rhombohedral TiWN2 [R-3m] | GGA-PBE | N(E) within ~0.2 eV of EF: 0.533 states/eV per atom | mean Fermi speed: 6.015 10⁵ m/s
hexagonal LuNbSe4 [P-6m2], under biaxial strain of +1% in the (0001) plane | r2SCAN+D3(BJ) | N(E) within ~0.2 eV of EF: 1.105 states/eV per atom
TaS [P-6m2] | r²SCAN | N(E) within ~0.2 eV of EF: 0.576 states/eV per atom | mean Fermi speed: 6.647 10⁵ m/s
orthorhombic GaBNSb [Pmm2], under 1.5 GPa | revPBE | N(E) within ~0.2 eV of EF: 0.223 states/eV per atom